Computed values

RbKWO4 (C2/m) / r2SCAN meta-GGA / density: 4.60 g/cm³ / energy above competing phases: 1 meV/atom / cohesive energy: 5.36 eV/atom
NiMnIn2O6 (P21/c) / r2SCAN+U / density: 7.00 g/cm³ / energy above competing phases: 43 meV/atom
Be2SrAs2 (P-3m1, No. 164) / r2SCAN meta-GGA / density: 4.44 g/cm³ / energy above competing phases: 15 meV/atom / cohesive energy: 3.75 eV/atom
columbite-type Ti2ZrO6 / r2SCAN meta-GGA / density: 4.95 g/cm³ / energy above competing phases: 0 meV/atom / cohesive energy: 7.03 eV/atom; vs observed: density = 4.77 g/cm³ (srilankite)
vysotskite (PdS) (P42/m) / r2SCAN meta-GGA / density: 6.61 g/cm³ / energy above competing phases: -128 meV/atom / cohesive energy: 3.99 eV/atom; vs observed: density = 6.6 g/cm³ (tetragonal, 298.15 K), cohesive energy = 724 kJ/mol (heats of formation)
TlHf2C MAX phase / r2SCAN meta-GGA / density: 13.41 g/cm³ / energy above competing phases: -41 meV/atom / cohesive energy: 6.33 eV/atom / states at Fermi level: 0.23 per eV per atom; vs observed: density = 13.65 g/cm³ (M2AX (211 MAX phase), theoretical density from lattice parameters)
AcNaS2 (R-3m, No. 166), spin polarisation off / r2SCAN meta-GGA / density: 4.64 g/cm³ / cohesive energy: 4.71 eV/atom
LaLiSiS4 (I-4, No. 82) / r2SCAN+rVV10 / density: 3.32 g/cm³ / cohesive energy: 4.89 eV/atom
Zr2CS MAX phase (P63/mmc) / r2SCAN meta-GGA / density: 6.06 g/cm³ / cohesive energy: 7.04 eV/atom / states at Fermi level: 0.18 per eV per atom; vs observed: density = 6.2 g/cm³
Tl2Pd (I4/mcm, No. 140) / r2SCAN meta-GGA / density: 12.66 g/cm³ / energy above competing phases: 3 meV/atom / cohesive energy: 2.92 eV/atom / states at Fermi level: 0.40 per eV per atom
Pd2Mg5Ca (Amm2, No. 38) / r2SCAN meta-GGA / density: 3.63 g/cm³ / cohesive energy: 2.77 eV/atom / states at Fermi level: 0.459 per eV per atom
CsAgICl (Cmc21) / r2SCAN+rVV10 / density: 4.87 g/cm³ / cohesive energy: 2.94 eV/atom